KCuVN2 [P-4m2], ε_biax = -1% in the (001) plane | PBEsol | lattice strain Δd/d0 of the (001) planes 0.456 %
InGaAl2O6 [R3] | PBE | computed band gap 2.95 eV
hafnium diboride (HfB2) [P6/mmm], at the lattice parameters of TaB2 | MACE-MPA-0 (machine-learned potential) (remark: without LO-TO splitting) | ω_max(Γ) 799 1/cm
RbPb2I5 [I4/mcm] | PBE+D3(BJ) (remark: doubtful) | conduction-band effective mass 0.37 m_e
PbTaCSn [R3m] | LDA | density of states within about 0.2 eV of the Fermi energy 0.588 states/eV per atom
Fe2RhCo [Cmcm] | PBE | total magnetic moment per atom 2.14 Bohr magnetons per atom
In5As3Sb2 [C2] | PET-OMAD-S+D3(BJ) (machine-learned potential) | heat of formation -0.06 eV per atom
TiAlCo6 [P4/mmm] | MACE-MPA-0 (machine-learned potential) | lowest zone-centre optic mode frequency (negative when imaginary) 133.7 1/cm